Ir(111)-(2×2) with 0.25 ML of O in fcc sites, surface Ir atom (bonded to O and 9 Ir, and to I of the adsorbate; 1.2 Å below the adsorbate-free surface's top heavy atom; one of 2 alike) beside reacted SiH2I2 (split into HISi (on Ir and O), OH (with O from the slab, with no bond to the surface) and I (on Ir)), at a coverage of 0.98/nm² by PBEsol ΔSCF on r2SCAN+rVV10 geometries (remark: its lab check passed, but had no case like this; other products may be lower) => Ir 4f7/2 core-level binding energy (CLBE, Fermi-level reference, aligned to one measured peak) 60.67 eV, XPS chemical shift of Ir 4f7/2 from the substrate component -0.14 eV